First-principles data

DFT-r2SCAN run on HfB2 (hafnium diboride) (space group P6/mmm), Ca impurity, chemical potentials bounded by the elemental phases or spontaneous vacancy formation, competing compounds not considered (remark: this method missed its lab check; may not be converged with the cell's size; this route is in doubt) finished: equilibrium activation energy of diffusion by Hf vacancies, from its most stable site (Hf-rich) = 11.28 eV, equilibrium activation energy of diffusion by Hf vacancies, from its most stable site (B-rich) = 8.07 eV